Computed values

With LDA, we obtain for In6 S1 Te2 (C2/m) a density of states within about 0.2 eV of the Fermi energy of 0.305 states/eV per atom.
Calculations on Ca4Se3 (R-3m) (+1% biaxial strain in the (11-20) plane) with r²SCAN yield a density of states within about 0.2 eV of the Fermi energy of 0.141 states/eV per atom, an E_strain of 1.403 meV per atom and an average in-plane stress (tensile positive) of 0.832 GPa.
Calculations on C2 N1 Ti3 (Immm) (at 9 GPa) with vdW-DF3-opt2 yield a density of states within about 0.2 eV of the Fermi energy of 0.258 states/eV per atom.
Calculations on AuIn2 (Fm-3m) (+1.8% shear strain between [001] and [110]) with PBEsol (remark: doubtful: the k-mesh, or the interpolation on it, may be too coarse) yield a density of states within about 0.2 eV of the Fermi energy of 0.345 states/eV per atom and an average vF of 11.45 10⁵ m/s.
With MVS, we obtain for Mg1 Sn3 (Pm3̄m) a density of states within about 0.2 eV of the Fermi energy of 0.444 states/eV per atom.
With PBEsol, we obtain for MgYPd (P-62m) a density of states within about 0.2 eV of the Fermi energy of 0.779 states/eV per atom.
Calculations on Mo1 S3 Sr1 (Pm3̄m) (at 6 GPa) with HSE03 yield a density of states within about 0.2 eV of the Fermi energy of 0.424 states/eV per atom.
With OFR2, we obtain for Fe5PtPdNi (Amm2) a density of states within about 0.2 eV of the Fermi energy of 0.764 states/eV per atom, a DOS spin polarization near EF of -57.59 % and a largest atomic spin magnetic moment of 2.770 μ_B.
With mBEEF, we obtain for Au2 Cu1 Ga1 (P4/mmm) (on the lattice of Pt2CuGa) a density of states within about 0.2 eV of the Fermi energy of 0.273 states/eV per atom and an average vF of 11.29 10⁵ m/s.
With r²SCAN, we obtain for Mo1 P2 (Cmc2₁) (+1.6% biaxial strain in the (001) plane, other dimensions held) a density of states within about 0.2 eV of the Fermi energy of 0.172 states/eV per atom, an E_strain of 10.28 meV per atom and an average in-plane stress (tensile positive) of 6.686 GPa.
With HSE06, we obtain for C1 Si4 Sn3 (Pmm2) (+1% biaxial strain in the (001) plane) a density of states within about 0.2 eV of the Fermi energy of 0.042 states/eV per atom.
Calculations on Nb3 Ru5 Ti2 (P4/mmm) (at 5 GPa) with r²SCAN yield a density of states within about 0.2 eV of the Fermi energy of 0.856 states/eV per atom.